amorphous Si2N2O surface model with NH2, OH and NH groups at respective areal densities of 1.7, 3.4 and 3.4 nm⁻², reaction O-H* + GeH4 → O-GeH3* + H2, supercell area 1.18 nm², p_gas = 10 Pa by transition-state theory on r2SCAN+rVV10 (remark: not checked against measurements; its edge-sharing tetrahedra may be unusually reactive; one patch of a glass that a learned potential made; the slab has a lower form) -> lg(A/s⁻¹), desorption of the gaseous product, T = 250 °C 12.0, 250 °C desorption rate constant of the gaseous product, as log10(k/s⁻¹) 12.3